Crystal & Case & Method & Result \\
\hline
Ge(100)-2×1 with the dangling bond of every dimer atom saturated by one F & etch step (*Ge)2GeF2 + H2O(g) → (*Ge)GeF2(OH) + *GeH (H2O breaking the Ge-Ge back bond; once the site has reacted with 1 F2), 1.28 nm² surface cell & r2SCAN+rVV10 & final-state length of the newly formed Ge–O bond 1.77 Å; final-state length of the newly formed Ge–H bond 1.53 Å \\
hydroxylated α-Al2O3(0001), with 15.3 bridging OH per nm² & reaction O-H* + GeBr4 → O-GeBr3* + HBr (first ligand exchange), 1.37 nm² supercell & r2SCAN+rVV10 & final length of the Ge-O bond formed in the reaction 1.72 Å \\